We ran transition-state theory on rev-vdW-DF2//r²SCAN+rVV10 (no better than guessing on published processes) on the initial uptake of MoCl5 after the inhibitor aniline (100 Pa; a layer with a one-molecule gap in each cell wherever it stays) on bare Mo(110) versus bare amorphous HfO2 (gas-phase precursor at a pressure of 10 Pa) (remark: this method missed its lab check on sticking probabilities; first steps on ideal surfaces, not a film's selectivity; one patch of a glass that a learned potential made; this approach missed its lab check on selectivity; uptake on Mo(110) may be too high; uptake on bare HfO2 may be too high) and found that its log10 of the uptake rate on Mo(110) over that on bare HfO2 (250 °C) is 0.0, its log10 of the uptake rate on Mo(110) over that on bare HfO2 (400 °C) is 0.0 and its log10 of the uptake rate on Mo(110) over that on bare HfO2 (550 °C) is 0.0.